According to ωB97X-D3(BJ), the transition state of the gas-phase ligand exchange Rh(C2H4)2(acac) + AlCl3 → Rh(C2H4)2Cl + Al(acac)Cl2 (singlet path, step 1 of 2; acac: acetylacetonate) has a Al-O distance (bond that the reaction forms) of 2.12 Å and a Al-O Mayer bond order (bond that the reaction forms) of 0.45.
According to B3LYP-D4/C-PCM, the transition state in the aqueous cleavage of the Al-O bond of AlCl2(H2O)-OAl(OH)2(H2O) (a cluster model of Al2O3) by water (3 further explicit waters, in pure water, hydrolysis; at this point: Al-O breaks) has a Al-O distance (bond to the leaving group) of 2.935 Å and a magnitude of the imaginary frequency of 57 cm-1.
At the ωB97X-D3(BJ) level, the product-side complex on the gas-phase ligand-exchange pathway from TaH(CH$_{3}$O)$_{4}$ + AlH$_{3}$ to TaH$_{2}$(CH$_{3}$O)$_{3}$ + AlH$_{2}$(CH$_{3}$O) (calculated as a singlet) shows a Al-O distance (bond that the reaction forms) of 1.83 Å and a Al-O Mayer bond order (bond that the reaction forms) of 0.68.
At the ωB97X-D3(BJ) level, the reactant complex of the gas-phase ligand exchange Al(CH3CH(CH3)O)(CH3)2 + Ga(CH3)3 → Al(CH3)3 + Ga(CH3CH(CH3)O)(CH3)2 (calculated as a singlet) shows a Al-O distance (bond that the reaction breaks) of 1.71 Å, a Al-O Mayer bond order (bond that the reaction breaks) of 1.14, a Ga-C distance (bond that the reaction breaks) of 2.18 Å, a Ga-C Mayer bond order (bond that the reaction breaks) of 0.54, a Al-C distance (bond that the reaction forms) of 2.12 Å and a Al-C Mayer bond order (bond that the reaction forms) of 0.61.